Crystal & Space group & System & Theory & Remark & Result \\
\hline
Ga2PSb5Sn2Zn2 & No. 5 & - & PET-OMat-S (machine-learned potential) & - & lowest optical-branch frequency at the BZ center (negative for an imaginary mode) 39.02 cm⁻¹ \\
VW2 & No. 139 & - & GGA-PBEsol & - & lowest optical-branch frequency at the BZ center (negative for an imaginary mode) 165.5 cm⁻¹ \\
TiNb5N6 & R32 & - & GGA-PBEsol & - & lowest optical-branch frequency at the BZ center (negative for an imaginary mode) 209.9 cm⁻¹; phonon-limited in-plane resistivity ρab at 300 K 22.00 uOhm cm; phonon-limited resistivity along the c axis at 300 K 31.83 uOhm cm; electron-phonon coupling strength λ 0.192; average distance an electron travels between collisions at 300 K 8.457 nm \\
Cl4CuY & No. 82 & - & r²SCAN & - & lowest optical-branch frequency at the BZ center (negative for an imaginary mode) 49.88 cm⁻¹; average high-frequency dielectric constant 3.137; zero-frequency electronic refractive index (directional average) 1.771 \\
MgZn2SSe2 & Immm & - & PET-MAD-S 1.6 (machine-learned potential) & - & lowest optical-branch frequency at the BZ center (negative for an imaginary mode) 46.58 cm⁻¹ \\
AgCu2Ni & No. 10 & - & GGA-PBEsol & - & lowest optical-branch frequency at the BZ center (negative for an imaginary mode) 82.39 cm⁻¹; electron-phonon coupling strength λ 0.105; average distance an electron travels between collisions at 300 K 27.15 nm \\
SnSi5 & P3m1 & - & MACE-MPA-0 (machine-learned potential) & - & lowest optical-branch frequency at the BZ center (negative for an imaginary mode) 73.59 cm⁻¹ \\
FeV & No. 221 & -3% biaxial strain in the (001) plane, other dimensions held & DFT-LDA & - & lowest optical-branch frequency at the BZ center (negative for an imaginary mode) 222.8 cm⁻¹ \\
LiAlS2 (lithium aluminum disulfide) & No. 166 & - & HSE & - & lowest optical-branch frequency at the BZ center (negative for an imaginary mode) -146.2 cm⁻¹ \\
PbAt2 & P63mc & +1.2% uniaxial strain along [11-20] & rVV10 & - & lowest optical-branch frequency at the BZ center (negative for an imaginary mode) 15.14 cm⁻¹ \\
TiZrS3Se & Cm & - & rVV10 & - & lowest optical-branch frequency at the BZ center (negative for an imaginary mode) -47.05 cm⁻¹ \\
Pd2Ta & No. 71 & +2.4% biaxial strain in the (001) plane & GGA-PBEsol & - & lowest optical-branch frequency at the BZ center (negative for an imaginary mode) 108.2 cm⁻¹ \\
Al2AsIn3Sb4 & No. 160 & -2% biaxial strain in the (10-10) plane & GGA-PBEsol & - & lowest optical-branch frequency at the BZ center (negative for an imaginary mode) 24.39 cm⁻¹ \\
W3RuN4 & P-3m1 & - & GGA-PBEsol & - & lowest optical-branch frequency at the BZ center (negative for an imaginary mode) 32.42 cm⁻¹ \\
La2MnO2 & I4/mmm & - & r²SCAN & not the ground state; doubtful: it relaxed to a cell whose proportions differ from the given one's by over 8% & lowest optical-branch frequency at the BZ center (negative for an imaginary mode) 84.71 cm⁻¹ \\
Cd3HgTe4 & No. 215 & - & GGA-PBEsol & - & lowest optical-branch frequency at the BZ center (negative for an imaginary mode) 24.92 cm⁻¹; average κL at 300 K 2.389 W m-1 K-1; Tr(κL)/3 at 300 K with zero isotopic mass variance 2.404 W m-1 K-1 \\
CuNi2Sn & No. 139 & - & PET-OMat-S (machine-learned potential) & - & lowest optical-branch frequency at the BZ center (negative for an imaginary mode) 143.1 cm⁻¹ \\
IrSrZn2 & No. 160 & -4.5% biaxial strain in the (0001) plane & SevenNet-l3i5 (machine-learned potential) & - & lowest optical-branch frequency at the BZ center (negative for an imaginary mode) 74.95 cm⁻¹ \\
orthorhombic antimony selenide & - & +2% uniaxial strain along [001] & HSE06+D3 & - & lowest optical-branch frequency at the BZ center (negative for an imaginary mode) 15.64 cm⁻¹ \\
Cd2ZnTe3 & P3m1 & +1% biaxial strain in the (0001) plane, other dimensions held & SevenNet-0 (machine-learned potential) & - & lowest optical-branch frequency at the BZ center (negative for an imaginary mode) 28.14 cm⁻¹ \\
SrCO3 (strontium carbonate) & No. 160 & +1.5% uniaxial strain along [0001] & GGA-PBEsol & - & lowest optical-branch frequency at the BZ center (negative for an imaginary mode) 109.1 cm⁻¹ \\
BaRu2Sb2 & No. 139 & - & r²SCAN & - & lowest optical-branch frequency at the BZ center (negative for an imaginary mode) 82.40 cm⁻¹ \\
Al2AsIn4Sb5 & No. 156 & +1% biaxial strain in the (0001) plane & r²SCAN & - & lowest optical-branch frequency at the BZ center (negative for an imaginary mode) 25.93 cm⁻¹ \\
AgCuHgSe2SnTe2 & No. 5 & +1.6% biaxial strain in the (010) plane & PET-OMat-S (machine-learned potential) & - & lowest optical-branch frequency at the BZ center (negative for an imaginary mode) 26.23 cm⁻¹ \\
HfZrZn2Cu2Al2 & P-4m2 & - & GGA-PBEsol & - & lowest optical-branch frequency at the BZ center (negative for an imaginary mode) 50.33 cm⁻¹ \\
As2KMg2Na & No. 99 & - & GGA-PBEsol & - & lowest optical-branch frequency at the BZ center (negative for an imaginary mode) 85.77 cm⁻¹ \\
PTeY2 & No. 166 & - & GGA-PBEsol & - & lowest optical-branch frequency at the BZ center (negative for an imaginary mode) 129.5 cm⁻¹; phonon-limited in-plane resistivity ρab at 300 K 17.17 uOhm cm; phonon-limited resistivity along the c axis at 300 K 44.38 uOhm cm; electron-phonon coupling strength λ 0.271; average distance an electron travels between collisions at 300 K 9.505 nm \\
AlCo2Ni & No. 123 & at 6 GPa & MACE-MPA-0 (machine-learned potential) & - & lowest optical-branch frequency at the BZ center (negative for an imaginary mode) 156.4 cm⁻¹ \\
HfInMg2Rh4 & No. 123 & - & PET-OMat-S (machine-learned potential) & - & lowest optical-branch frequency at the BZ center (negative for an imaginary mode) 97.23 cm⁻¹ \\
HfMg4O8Sn & No. 216 & - & PET-OMat-S (machine-learned potential) & - & lowest optical-branch frequency at the BZ center (negative for an imaginary mode) 128.6 cm⁻¹; average κL at 300 K 13.38 W m-1 K-1; Tr(κL)/3 at 300 K with zero isotopic mass variance 13.61 W m-1 K-1 \\
Ag2CaNi2Si4Sr & No. 21 & - & MACE-MPA-0 (machine-learned potential) & - & lowest optical-branch frequency at the BZ center (negative for an imaginary mode) 65.79 cm⁻¹ \\
HgSe4TeZn4 & No. 44 & - & GGA-PBEsol & - & lowest optical-branch frequency at the BZ center (negative for an imaginary mode) 20.66 cm⁻¹; average κL at 300 K 2.321 W m-1 K-1; Tr(κL)/3 at 300 K with zero isotopic mass variance 2.378 W m-1 K-1 \\